Computed values

We ran DFT (r2SCAN) on orthorhombic Lu2 S3 [No. 62] and found that its formation enthalpy is -2.27 eV atom⁻¹.
We ran r2SCAN+rVV10 on cubic Cl6 K2 Li1 Lu1 [No. 225] and found that its formation enthalpy is -2.42 eV atom⁻¹.
We ran r2SCAN+rVV10 on monoclinic Br1 Ge2 I3 [No. 12] and found that its formation enthalpy is -0.36 eV atom⁻¹.
We ran DFT (r2SCAN) on LaAl4 [Imma] and found that its formation enthalpy is -0.34 eV atom⁻¹. Measurements on LaAl4 (β') find a formation enthalpy of -176 kJ/mol.
When tetragonal Dy1 In2 Ni9 [No. 127] is calculated with DFT (r2SCAN), the formation enthalpy is -0.22 eV atom⁻¹.
When triclinic K1 Li1 S5 [No. 2] is calculated with r2SCAN+rVV10, the formation enthalpy is -0.61 eV atom⁻¹.
We ran DFT (r2SCAN) on rhombohedral Mg2 Se1 Te1 [No. 166] and found that its formation enthalpy is -1.19 eV atom⁻¹.
When orthorhombic In1 Ru2 Y2 [No. 71] is calculated with DFT (r2SCAN), the formation enthalpy is -0.43 eV atom⁻¹.
When TbFe(CN)6·4H2O [Cmcm] is calculated with r2SCAN+rVV10, the formation enthalpy is -0.56 eV atom⁻¹.
We ran r2SCAN+U on CsNpPuO6 [C2/m] and found that its formation enthalpy is -2.85 eV atom⁻¹.
We ran r2SCAN+rVV10 on cubic Al1 Cl6 Na1 Rb2 [No. 225] and found that its formation enthalpy is -2.15 eV atom⁻¹.
When monoclinic Np1 O4 Rb3 [No. 13] is calculated with r2SCAN+U, the formation enthalpy is -2.39 eV atom⁻¹.